Ga at the (10-11)[1-210] symmetric tilt grain boundary in hcp Ru, substituting for Ru 2.3 Å from the boundary plane, one solute atom per 0.66 nm²; r²SCAN (remark: this method missed its lab check); solute binding energy relative to a substitutional site in bulk Ru, negative if bound: -0.18 eV
elementary step Al(CH3)2Cl* → Al(CH3)2* + Cl* on IrAl(110) (Al/Ir termination, PF3 precoverage 2.9 nm⁻²), supercell area of 1.02 nm²; harmonic transition-state theory on r2SCAN+rVV10//rev-vdW-DF2 (remark: the same calculation in rev-vdW-DF2 missed its lab check on clean surfaces' barriers; no saddle was found on the path; may be too fast, as any rise to the separated fragments isn't counted); log10 of the unblocked reaction probability per gas-surface encounter at 300 °C (no blocking by the layer): 0.0